Formula & Symmetry & System & Method & Remark & Result \\
\hline
the gas-phase dissociative ionization e⁻ + Mg(OH)(acac) → Mg(OH) + acac⁺ (rearranged) + 2 e⁻ & - & acac: acetylacetonato & ωB97M-V//ωB97X-D3(BJ) & not checked against measurements & thermodynamic energy threshold E$_{thr}$ at 0 K 13.49 eV \\
single Cs atom on freestanding pristine monolayer InSe & - & where the atom settles on the sheet & r2SCAN+rVV10 & the spin state depends on the k-mesh & local magnetic moment on the Cs atom from Hirshfeld partitioning 0.01 μB; net spin moment 1 μB \\
tetragonal Ru$_{2}$Al$_{3}$ & I4/mmm & vacancy-mediated Ag diffusion, substitutional on the Ru site, paired with a Ru vacancy, chemical potentials limited by the elemental phases or spontaneous vacancy formation, competing compounds neglected & r²SCAN & this method missed its lab check; an upper bound; diffusion in real samples may be far faster & activation energy of diffusion with equilibrium vacancies, Ru-rich 5.76 eV; activation energy of diffusion with equilibrium vacancies, Al-rich 3.85 eV \\
the reaction Mo((CH3)3CN)2(N(CH3)2)2* → Mo((CH3)3CN)(N(CH3)2)2* + (CH3)3CN* on Si-terminated tetragonal MoSi2(112) precovered with 2.4 N(CH3)2 per nm² & - & 1.65 nm² cell & r2SCAN+rVV10//rev-vdW-DF2 & the same calculation in rev-vdW-DF2 missed its lab check on clean surfaces' barriers; the surface itself rearranges; the layer rearranges into a higher form than its reference, and a lower one may exist; the clean surface was searched harder than the layer; it binds differently on the clean surface; the clean surface's value is doubtful & coverage-induced shift of the transition-state energy from its clean-surface value, both relative to the gas phase 1.12 eV \\
HfZrO$_{4}$ & Pc & substitutional W on the Hf site next to substitutional N on the O site, polar orthorhombic phase, Hf and Zr in alternate (001) planes, charge -1, spin 1, on the O site with 2 Hf and 2 Zr at a mean 2.19 Å, about C1 symmetry, nucleus: Zr with 6 O at 2.11 to 2.33 Å and 1 N at 2.18 Å, 3.35 Å from the atom with the most spin & PBEsol on HSE06 geometries & not checked against measurements & quadrupolar coupling constant of ⁹¹Zr 28.6 MHz \\
fluorinated hexagonal La2O3(0001), with 15.0 F per nm² & - & band of the antisymmetric La-F stretch of F bonded to three La (mixed with the antisymmetric La-F stretch of F bonded to four La; La-F stretch of F bonded to three La; 4 modes per cell), 1.2 nm² surface cell & r2SCAN+rVV10 & one of several forms of this termination & mean length of the bonds involved in the stretch 2.419 Å; k$_{∥}$ (Cartesian, interatomic, along the bond) 3.3 eV/Å² \\
TiC & Fm-3m & interstitial He, another low site, He takes a site of C and pushes that atom out, He next to 6 Ti and 4 C, host C displaced off the lattice sites, 0.43 Å from the nearest ideal C site & PBEsol on rescaled r2SCAN geometries & not checked against measurements & relative energy E$_{rel}$ with respect to the site most favoured by r2SCAN (He with 6 Ti and 4 C neighbours, host C pushed off its lattice site, no zero-point correction) -0.05 eV \\
gaseous SnMe3(O2CH) & - & name: (formato)trimethyltin & binary-encounter-Bethe (BEB) theory on G0W0 levels//ωB97X-D3(BJ) & not checked against measurements & ionization rate constant K$_{iz}$ for Maxwellian electrons at T$_{e}$ = 2 eV 3.3e-16 m³/s; ionization rate constant K$_{iz}$ for Maxwellian electrons at T$_{e}$ = 3 eV 3e-15 m³/s; ionization rate constant K$_{iz}$ for Maxwellian electrons at T$_{e}$ = 5 eV 2.2e-14 m³/s; ionization rate constant K$_{iz}$ for Maxwellian electrons at T$_{e}$ = 10 eV 1.2e-13 m³/s \\
bare (111)-oriented nickel surface & - & ordered monolayer of the phosphonic acid C2H7O3P (R-PO(OH)2 → RPO3H* + ½ H2, R = ethyl), 4.81 molecules/nm², 1 per cell & rev-vdW-DF2 & not checked against measurements & ΔE$_{rxn}$ per molecule (vs uncoated surface + gas, negative if favourable) -1.58 eV; area-normalized reaction energy with respect to the uncoated substrate and the vapor (negative values favorable) -7.6 eV/nm²; work function of the unfunctionalized surface 5.37 eV \\
CF$_{3}$C(O)CO* dissociation into CF$_{3}$CO* and CO* on Ir(100) & - & - & RPBE//rev-vdW-DF2 & - & forward activation barrier from the adsorbed reactant 0.02 eV \\
Y-doped polar orthorhombic HfO$_{2}$ (Pca2₁) with Y on 6.25% of cation sites and charge-compensating vacancies on 1.56% of O sites & - & Hf$_{30}$Y$_{2}$O$_{63}$ SQS (one configuration), (001) film strained biaxially by -3%, collective polarization reversal with role reversal of polar and spacer layers & HSE06 on r2SCAN+rVV10 geometries & - & calculated bandgap energy (at the transition state) 5.30 eV \\
β-Si$_{3}$N$_{4}$(0001) functionalized with 6.0 NH$_{2}$ and 6.0 NH per square nanometer & - & reaction N-Zr(NMe2)3* + N2H4 → N-Zr(NMe2)2(NHNH2)* + HNMe2 (co-reactant's ligand exchange; following N-H* + Zr(NMe2)4 → N-Zr(NMe2)3* + HNMe2; the grafted Zr is bonded to one NH and one NH2 of the surface), cell area 1.50 nm² & HSE06-D3(BJ)//r2SCAN+rVV10 with a ωB97M-V cluster correction & not checked against measurements; includes a rearrangement of the surface & ΔE$_{ads}$ of the pre-reaction complex (negative when bound) -0.86 eV \\
Sb2Te3 & R-3m & tetradymite structure, in tension along [10-10], other stresses relaxed & r2SCAN+rVV10 & past the first instability in r2SCAN+rVV10 & transverse strain along [$\bar{1}$2$\bar{1}$0] at 7.5% tensile strain -1.4 %; transverse strain along [$\bar{1}$2$\bar{1}$0] at 10% tensile strain -1.9 %; transverse strain along [$\bar{1}$2$\bar{1}$0] at 11.2% tensile strain -2.4 %; transverse strain along [$\bar{1}$2$\bar{1}$0] at 12.5% tensile strain -2.7 %; transverse strain along [$\bar{1}$2$\bar{1}$0] at 15% tensile strain -3.2 %; transverse strain along [$\bar{1}$2$\bar{1}$0] at 17.5% tensile strain -3.5 % \\
NH$_{3}$-assisted hydrolysis of the Si–N bond in the silicon nitride cluster model Si(NHSiH$_{3}$)(OH)$_{2}$-NHSiH$_{3}$ in aqueous solution & - & 3 added explicit waters, c(etchant) = 1 mol/L, along the associative path & ωB97M-V/SMD//B3LYP-D4 & this method missed its lab check; ωB97M-V's Si-N barriers are far below those from measured etch rates & ΔG‡ component at 25 °C from the electronic energy in vacuum -14.5 kJ mol⁻¹; continuum solvation correction ΔΔG_solv to the free-energy barrier at 25 °C 1.5 kJ mol⁻¹; ΔZPE‡ at 25 °C 15.0 kJ mol⁻¹; thermal enthalpy part of the Gibbs energy barrier at 25 °C -8.8 kJ mol⁻¹; entropy term (-TΔS) of the free energy barrier at 25 °C 75.3 kJ mol⁻¹ \\
alpha-Al$_{2}$O$_{3}$ & - & substitutional Hf on the Al site, charge state -1, free-carrier scattering neglected, defect concentration 1 × 10²⁰ cm⁻³ & PBEsol (partly with r2SCAN force constants) + T-matrix and Boltzmann transport & the same calculation in r2SCAN missed its lab check on dopants that give free carriers; the defect's scattering is probably a little low & average rate of phonon scattering by defects at 2 THz 9.3 ns⁻¹; average rate of phonon scattering by defects at 3 THz 320 ns⁻¹; average rate of phonon scattering by defects at 4 THz 340 ns⁻¹; average rate of phonon scattering by defects at 6 THz 190 ns⁻¹; average rate of phonon scattering by defects at 8 THz 210 ns⁻¹; average rate of phonon scattering by defects at 12 THz 200 ns⁻¹ \\
the reaction SiCl3OH* → SiCl2OH* + Cl* on Si-terminated Mo3Si(110) precovered with 11.8 O per nm² & - & 1.35 nm² cell & harmonic transition-state theory on optB88-vdW//rev-vdW-DF2 & the same calculation in rev-vdW-DF2 missed its lab check on clean surfaces' barriers; the surface itself rearranges; the layer rearranges into a lower form than its reference; the layer has a lower arrangement that the search missed & log10 of the backward rate constant in site⁻¹ s⁻¹ at 300 °C and unit coverages 1.9 \\
N vacancy in the vicinity of the a-Si$_{3}$N$_{4}$/a-Al$_{2}$O$_{3}$ interface & - & 4.1 Å into a-Si$_{3}$N$_{4}$ from interface 2, 2 Si neighbors, E$_{F}$ = E$_{VBM}$(a-Si$_{3}$N$_{4}$), N$_{2}$ molecule reference & HISS & one site in one model; its rebonding leaves an atom further out short of a bond; not checked against measurements & defect formation energy in charge state +2 -1.00 eV \\
the reaction Ti(CH3)2Cp2* → Ti(cyclo[CCHCHCHCH])(CH3)2(Cp)* + H* on Si-terminated C54-TiSi2(111) precovered with 8.8 Cl per nm² & - & 1.82 nm² cell & harmonic transition-state theory on RPBE//rev-vdW-DF2 & the surface itself rearranges; the layer rearranges into a lower form than its reference; the barrier may be far too high, as the path may not begin at the reactant's lowest pose; counts from the reactant's rearranged layer; the top may be too high, as its layer is in a higher form than the reactant's; may include a further rebuilding of the surface; may be too fast, as any rise to the separated fragments isn't counted; the reactant is unbound in this method, so this means little & log10 k$_{f}$(200 °C) in s⁻¹ -19.5; log10 k$_{f}$(300 °C) in s⁻¹ -13.7; log10 k$_{f}$(400 °C) in s⁻¹ -9.7 \\
P-doped amorphous SiO2 (PSG) with eight Si atoms for every P atom (simulation cell Si$_{32}$P$_{4}$O$_{74}$) & - & reaction P-O + HBr → P-Br + H-O of one molecule with one P-O bond, at one 1.56 Å bond picked as typical, with the attacked P bonded to 4 O, and the leaving O to 1 P and 1 Si at an angle of 127° to the bond, before the molecule comes & r2SCAN+rVV10 & the glass is a bond-switching model & atoms-in-molecules (AIM) charge on the P undergoing attack 3.76 e; atoms-in-molecules (AIM) net charge of the leaving oxygen -1.60 e \\
the gas-phase ligand exchange GeH2Cl2 + SiH4 → GeH3Cl + SiH3Cl & - & - & ωB97X-D3(BJ) & - & length of the reacting Ge–Cl bond in the first reactant 2.14 Å; Ge-Cl Mayer BO (reacting bond, reactant 1) 1.05; Ge partial charge in the first reactant (Hirshfeld scheme) 0.38 e; Si–H bond length (reacting bond, second reactant) 1.48 Å; Mayer bond index for the Si-H bond that reacts in the second reactant 0.96; Hirshfeld charge of the silicon atom in the second reactant 0.29 e \\
AlH(CH$_{3}$O)* → Al(CH$_{3}$O)* + H* over the clean Al-terminated D023-ZrAl$_{3}$(110) surface & - & - & harmonic transition-state theory on RPBE//rev-vdW-DF2 & - & log10 k$_{f}$(200 °C) in s⁻¹ 6.5; log10 k$_{f}$(300 °C) in s⁻¹ 7.6; log10 k$_{f}$(400 °C) in s⁻¹ 8.4; log10 of the backward rate constant in site⁻¹ s⁻¹ at 300 °C and unit coverages 11.6 \\
O-deficient orthorhombic Pca2_1 HfO$_{2}$ with uncompensated vacancies on 3.12% of the O sites & - & film normal (001), -2% biaxial strain, Hf$_{32}$O$_{62}$ supercell, collective polarization reversal through Pbcm (No. 57), oxygen crossing the cation planes & r2SCAN+rVV10 & not checked against measurements & energy barrier to polarisation reversal, ΔE$_{b}$ 135.2 meV per formula unit; energy offset of the reversed-polarization state from the starting state, without dopant migration 0.0 meV per formula unit; spontaneous polarization P$_{s}$ (half the switched charge along c) 66.3 μC cm⁻² \\
layered hexagonal (held flat) AlN with Be on 16.7% of the cation sites and Si on 16.7% of the cation sites & - & stress-free, one quasi-random Al32Be8Si8N48 cell & HSE06 on r2SCAN+rVV10 geometries & not checked against measurements & ΔE relative to wurtzite 302.9 meV per formula unit \\
initially clean W(110) surface with O at a coverage of 3.5 × 10¹⁴ cm⁻² & - & recoil ejection of W from the surface, outward kick perpendicular to the surface on the W atom (10 W-W plus 1 W-O surface bonds, 1.15 Å below the top atom), 0.85 nm² supercell at 0 K & r2SCAN+rVV10 on r2SCAN geometries & the same calculation in r2SCAN missed its lab check on differences between elements' cohesive energies; the free atom's calculated spin isn't the real one's & single-point removal energy of neutral W with no geometry optimization 10.97 eV \\
amorphous indium gallium zinc oxide with an atomic ratio of In:Ga:Zn = 10:1:1 & - & O atom (bonded to 4 In at 2.13 to 2.39 Å), quenched structure 6, no defects & r²SCAN & such values missed their lab check; a learned potential made the glass & NQCC C_Q for ¹⁷O 2.03 MHz; asymmetry parameter η of the electric field gradient tensor 0.57 \\
step N$_{2}$H$_{4}$* + F* → NH$_{2}$NH* + HF* on Rh(111) with a preadsorbed F coverage of 9.9 nm⁻² & - & supercell area of 1.01 nm² & rev-vdW-DF2 & this method missed its lab check on clean surfaces' barriers & E$_{TS}$ − E$_{IS}$, with the reactants adsorbed separately as the initial state 0.62 eV \\
hydroxylated α-cristobalite SiO$_{2}$(101) (single silanols, 4.9 OH/nm²) & - & band of the bend of OH bonded to Hf and Si (mixed with the Si-O stretch of OH bonded to Si; bend of OH bonded to Si; the higher in wavenumber of 2 such; 2 modes per cell) at the reacting site before the step Hf-O-H* + ZrCl4 → Hf-O-ZrCl3* + HCl (earlier: HfCl4 binds at O-H and loses Cl as HCl, then H2O replaces the grafted group's Cl with OH, releasing HCl (three times)), 1.6 nm² surface cell & rev-vdW-DF2 & such values missed their lab check in r2SCAN+rVV10 & intensity-weighted band centre (harmonic) 980 cm⁻¹ \\
ZnO & - & substitutional Si on the Zn site next to substitutional Cu on the Zn site, charge +2, C1 symmetry, local vibrational mode: the highest of 4, mainly a stretch of O-Si & HSE06 at r2SCAN's lattice & its lab check passed, but had no case like this & harmonic frequency ω 890 cm⁻¹ \\
amorphous In-Ga-Zn oxide (In:Ga:Zn = 2:3:1) & - & Ga atom (bonded to 5 O; 3.96 Å from the defect) at an O vacancy (charge 0; the missing O was bonded to 1 In and 2 Ga; nearest metals Ga at 1.6 Å, Ga at 1.6 Å, In at 2.3 Å, Ga at 3.5 Å and Ga at 3.8 Å) & r²SCAN & not checked against measurements; a learned potential made the glass; with the core hole its sign may differ & initial-state Ga 1s binding energy relative to the average for gallium in the defect-free film -0.27 eV; Ga 1s binding energy shift without final-state effects, relative to the same atom in the absence of the defect 0.14 eV \\
amorphous Ga-Zn oxide (Ga:Zn = 2:1) & - & O atom (bonded to 3 Ga; 1.55 Å from the defect) at an O vacancy with two H 3.4 and 5.8 Å away (charge +2; as one H on metal and a hydroxyl; the missing O was bonded to 2 Ga and 1 Zn; the metals nearest to the vacant site are Ga at 1.7 Å, Ga at 2.0 Å, Zn at 2.2 Å, Ga at 3.3 Å and Zn at 3.4 Å) & HSE06 on r2SCAN geometries & such values missed their lab check; a learned potential made the glass; includes a lasting rearrangement of the glass & NQCC C_Q for ¹⁷O 6.86 MHz \\
ZrO$_{2}$:(Y,W) in the polar Pca2₁ phase, on 6.25% and 3.12% of cation sites respectively & - & cell and ions relaxed to zero stress, single Zr$_{29}$Y$_{2}$WO$_{64}$ SQS cell & HSE06 on r2SCAN+rVV10 geometries & not checked against measurements & calculated bandgap energy (counting any defect levels) 4.01 eV \\
amorphous indium gallium zinc oxide with an atomic ratio of In:Ga:Zn = 1:1:2 & - & Zn atom (neighbours O at 1.83, 1.93 and 2.02 Å; nearest metal In at 3.19 Å; 2.32 Å from the defect) at an O vacancy (charge +2; the missing O was bonded to 2 In and 2 Zn; nearest metals Zn at 2.3 Å, In at 2.3 Å, In at 2.3 Å, Zn at 2.8 Å and Zn at 3.2 Å) & HSE06 ΔSCF on r2SCAN geometries & not checked against measurements; a learned potential made the glass; without the cell's charged background, about 0.2 eV higher per unit of positive charge & ΔBE(Zn 2p) relative to the Zn mean in the defect-free film 0.93 eV \\